Calculations on a surface Ti atom (bonded to 5 O, and to C of the adsorbate; 1.5 Å below the adsorbate-free surface's top heavy atom) beside intact adsorbed 1,3-dimethylimidazol-2-ylidene on hydroxyl-covered anatase TiO2(001) with a terminal OH density of 4.7 × 10¹⁴ cm⁻² (surface concentration Γ = 0.78 nm⁻²) with HSE06 ΔSCF on r2SCAN+rVV10 geometries (remark: the real surface's full reconstruction is left out; its calibration, in a metal, may not carry over; at best metastable, as a reacted form is lower; less sure for a transition metal in a compound) yield a Ti 2p3/2 core-level binding energy (CLBE, from the surface's pre-adsorption vacuum level, aligned to one measured peak) of 463.59 eV.